| Compound | Case | Method | Remark | ⁷¹Ga quadrupolar coupling constant C_Q [MHz] | Electric field gradient asymmetry parameter |
|---|---|---|---|---|---|
| low-density a-InGaZnO4 (ρ = 5.53 g/cm³) | Ga atom (bonded to 4 O at 1.82 to 1.89 Å), pristine structure from quench run 5 | r2SCAN | such values missed their lab check; a learned potential made the glass | 14.5 | 0.52 |